Simulation summary

Within ωB97X-D3(BJ), the reactant complex of the gas-phase protolysis Ir(acac)(CO)2 + CH3OH → Ir(CH3O)(CO)2 + Hacac (singlet; Hacac: acetylacetone (enol), acac: acetylacetonate) is found to have an Ir–O distance (bond broken in the reaction) of 2.02 Å, a Mayer bond order of the reaction's scissile Ir–O bond of 0.46, a H–O distance (bond broken in the reaction) of 1.03 Å, a Mayer bond order of the reaction's scissile H–O bond of 0.80, an Ir–O distance (bond formed in the reaction) of 2.09 Å and a Mayer bond order for the iridium–oxygen bond established in the course of the reaction of 0.38.